Ag1 Ba1 Mg4 [Pmma] | r2SCAN | ΔHf: -0.12 eV atom⁻¹
B2 Mo1 Ni1 [Pnma] | r2SCAN | electron–phonon coupling constant times mean square phonon energy: 398 meV² | logarithmic moment ω_log of the Eliashberg spectral function at the r2SCAN level, after any spin-orbit correction: 31.8 meV